Computed values

Crystal, Case, Method, Remark, Energy of the vertical -1 → 0 charge transition level measured from the valence band edge of amorphous InGaZn₄O₇ [eV], "E(q = 0, geometry of q = -1) − E(q = 0, relaxed geometry) [eV]", "Mass-weighted atomic displacement on charge capture or emission, ΔQ (0/-1) [amu^½ Å]"
N_O defect near the interface between amorphous HfO₂ and the amorphous InGaZn₄O₇ beneath it, "0.2 Å into the amorphous InGaZn4O7 from interface 2, at a site bonded to 2 Hf + 1 Zn", HSE, one site in one model; one charge is only metastable; the glass itself may hold the carrier; this method missed its lab check, 1.41, 1.25, 4.4